DFT results

Crystal  Space group  Case  Functional  Remark  Highest power factor over relaxation time (300 K) [×10¹⁰ W/(m K² s)]  Highest power factor over relaxation time (600 K) [×10¹⁰ W/(m K² s)]  Highest power factor over relaxation time (900 K) [×10¹⁰ W/(m K² s)]
K2CaV2O7  P-1  electrons  r2SCAN + spin-orbit coupling  The electrons are so heavy that they may hop rather than move in bands, which the calculation assumes  3.4  3.2  2.7